{"formula": "chalcopyrite zinc silicon diarsenide", "sg": "I4̄2d", "measured": "formation enthalpy -0.241 eV/atom", "xc": "LDA", "formation enthalpy [eV/atom]": -0.17}
{"formula": "Ti6Mn3TlCd2", "sg": "Cmmm", "xc": "PBEsol", "lowest optical phonon frequency at Γ (imaginary shown as negative) [cm^-1]": 78.57}
{"formula": "La2MgScNi4Ga4", "sg": "C2/m", "xc": "r²SCAN", "volume per atom [Å³/atom]": 18.2}
{"formula": "Cu₂GeHgS₂Te₂", "sg": "Fmm2", "xc": "MACE-MPA-0 (machine-learned potential)", "volume per atom [Å³/atom]": 25.1}
{"formula": "Hg4Te3S", "sg": "P-43m", "xc": "WC", "formation enthalpy [eV/atom]": -0.18}
{"formula": "Au₂BaGaGe", "sg": "I4̄m2", "xc": "r²SCAN", "product of resistivity and electron mean free path along the c direction [10⁻¹⁶ Ω m²]": 33.98}
{"formula": "CaMnO₈Te₂", "sg": "C2/m", "xc": "r²SCAN", "volume per atom [Å³/atom]": 14.1}
{"formula": "HfPtSi", "sg": "F4̄3m", "case": "at 7.5 GPa", "xc": "GLLB-SC", "calculated direct gap Eg,dir [eV]": 2.661}
{"formula": "GaAl3BP5", "sg": "R3m", "xc": "r²SCAN", "remark": "without LO-TO splitting", "highest Γ-point phonon frequency [cm^-1]": 725}
{"formula": "FeNiP₂Pd₂", "sg": "P4̄m2", "xc": "r²SCAN", "length of lattice vector a [Å]": 3.587, "unit cell dimension c [Å]": 5.853, "density [g/cm³]": 8.585, "average distance from each atom to its closest neighbor [Å]": 2.250, "average distance between Ni and its 4 nearest neighbours [Å]": 2.216}
{"formula": "Ru₅Ti", "sg": "Amm2", "xc": "HSE12s", "density of states N(E) averaged over approximately EF ± 0.4 eV [states/eV per atom]": 0.874}
{"formula": "CuMgO₅Zn₃", "sg": "Imm2", "xc": "SOGGA", "calculated bandgap [eV]": 0.00}
{"formula": "BaSrMgMoO6", "sg": "F-43m", "case": "at 20 GPa", "xc": "PBEsol", "volume per atom [Å³/atom]": 11.3}
{"formula": "BiAlTe3", "sg": "P21/m", "xc": "PBEsol", "calculated direct gap Eg,dir [eV]": 0.655}
{"formula": "YScGa2N4", "sg": "P4/mmm", "xc": "r²SCAN", "density [g/cm³]": 5.900, "average distance from each atom to its closest neighbor [Å]": 2.261, "length of lattice vector a [Å]": 4.528, "unit cell dimension c [Å]": 4.522, "mean Ga-site bond distance (CN = 6) [Å]": 2.263}
{"formula": "SbSe₂Te₃", "sg": "Pm", "xc": "PET-OMAD-S (machine-learned potential)", "G_Hill [GPa]": 11.12, "Hill-averaged Young's modulus [GPa]": 30.78, "maximum phonon frequency at Γ (simulation cell) [cm^-1]": 161.0, "Hill-averaged Poisson ratio": 0.384, "polycrystalline P-wave velocity [km s⁻¹]": 3.011, "S-wave velocity of the polycrystalline material [km s⁻¹]": 1.305}